formula & space group & method & reflectance (450 nm) [%] & reflectance (550 nm) [%] & reflectance (633 nm) [%] & reflectance (650 nm) [%] \\
\hline
La-Mg-Pd compound LaMg10Pd2 & No. 69 & r²SCAN & 61 & 70 & 72 & 72 \\
SrAu3 & Pmmm & r²SCAN & 49 & 50 & 50 & 50 \\
barium zirconium arsenide (BaZrAs2) & No. 166 & r2SCAN+rVV10 & 29 & 35 & 40 & 41 \\
niobium antimonide (NbSb) & No. 198 & r²SCAN & 44 & 49 & 50 & 50 \\
Y-Hg-Cd-Ga compound Y3HgCd3Ga2 & No. 189 & r²SCAN & 59 & 54 & 53 & 52 \\
Pt-Ag-Au compound PtAg2Au6 & No. 12 & r²SCAN & 52 & 62 & 69 & 70 \\
Rh-Au-Bi compound Rh2AuBi2 & No. 127 & r²SCAN & 53 & 50 & 53 & 54 \\
CrCo5P & P4/mmm & r²SCAN & 63 & 64 & 64 & 63 \\